DFT results

At the HSE level, a pair made of a substitutional C impurity at the O site and a substitutional N impurity at the O site (C_O–N_O) in m-ZrO₂ (remark: C_O–N_O(+7) may not be converged; a level of C_O–N_O may be missing; shallow levels aren't counted) shows an upper limit of the stable charge-state range of 7 e.
At the r²SCAN level, the (001) face of CaIr₂Si₂ (space group I4/mmm, No. 139) (Ca-terminated, with Si beneath) shows an E_vac − EF of 2.53 eV.
According to r2SCAN+rVV10, Ag₂CdGeTe₂Se₂ (space group C2, No. 5) has an E_form of -0.25 eV/atom.
According to r2SCAN with HSE06 band edges, a substitutional Cl impurity at the O site (Cl_O) in SnB₄O₇ (space group Pmn2₁, No. 31) (on the 2a site, fractional coordinates 0, 0.77, 0.34) (remark: further charges may be stable) has a photoluminescence linewidth at 300 K for recombination of a valence-band hole with the defect in charge state 0 of 0.78 eV.
According to r²SCAN, the (010) face of CaPtGa₂ (space group Cmcm, No. 63) (Ca-terminated, with 2 Ga beneath) has an isotropic surface stress f (tensile positive) of 0.4 N/m.
According to r2SCAN+U, the (10-10) surface of SrCaVF6 (space group P-31c) (ending in VF2 (out of CaVF2) over 2 F, Ca (out of CaVF2) and 2 F) has a V magnetic moment (topmost sites, within atomic spheres) of 2.17 Bohr magnetons.
At the r2SCAN with HSE06 band edges level, a substitutional O impurity at the F site (O_F) in BaZnGaF₇ (space group P2₁/c, No. 14) (on the 4e position, fractional coordinates 0.02, 0.52, 0.73) shows a free-to-bound emission linewidth at 300 K (electron capture in charge state 0) of 0.82 eV.
At the HSE level, a pair made of a substitutional In impurity at the Ga site and Li at an interstitial site (In_Ga–Liᵢ) in α-GaN shows a binding energy Eb (positive if bound) for In_Ga⁰ + Liᵢ⁺¹ -> (In_Ga–Liᵢ)⁺¹ of 0.07 eV.
At the r2SCAN+rVV10 with HSE06 band edges level, a native O interstitial (Oᵢ) in alpha-V₂O₅ (Δμ at the growth limit of lowest defect ΔHf) (remark: further charges may be stable) shows an E_form at the VBM (q = 0) of 1.85 eV and an E_form at the VBM (q = -2) of 7.28 eV.
At the r²SCAN level, the (103) face of Zr₃AuIn₂ (space group P4/mmm, No. 123) (Zr₃AuIn₂-terminated, with Zr₃AuIn₂ beneath) shows an isotropic surface stress f (tensile positive) of 1.8 N/m.
At the r²SCAN level, the (110) face of Ti₄MoC₄ (space group I4/m, No. 87) (terminated by a half-occupied layer of Mo, with TiC beneath) shows a displacement of surface molybdenum atoms away from the middle of the slab of -0.23 Å.
According to r2SCAN+rVV10, the (100) face of ZrCl₄ (space group P2/c, No. 13) (Cl-terminated, with Cl and Zr beneath) has a displacement of surface chlorine atoms away from the middle of the slab of 0.03 Å.